Simulation summary

p(2×2) asymmetric-dimer structure of clean Si(100), reaction Si2H6 → SiH2(SiH3)* + H*, lateral cell area: 1.18 nm² by r2SCAN+rVV10 → Si-Si separation at the saddle point (bond formed in the reaction) 2.97 Å, H–Si separation at the saddle point for the bond that forms 1.85 Å, d_TS(Si–H) of the bond cleaved in the reaction 1.62 Å, lower bound on the magnitude of the imaginary vibrational frequency at the transition state 86 cm-1, zero-point energy correction to the transition-state energy relative to the separated reactants -0.02 eV